Computed values

alpha-quartz silica, C_O defect, charge -1, C1 symmetry, atom: the defect's C, with 2 Si as neighbours by DFT (r2SCAN) -> single-atom (Einstein) wavenumber (stiffest axis, with all other atoms held) 1039 cm-1, single-atom (Einstein) wavenumber (middle axis, with all other atoms held) 523 cm-1, single-atom (Einstein) wavenumber (softest axis, with all other atoms held) 332 cm-1
m-hafnium oxide, S_O defect, charge 0, at a 3-fold site of O, C1 symmetry, atom: the defect's S, with 3 Hf and 5 O as neighbours by PBEsol at r²SCAN's lattice -> single-atom (Einstein) wavenumber (stiffest axis, with all other atoms held) 505 cm-1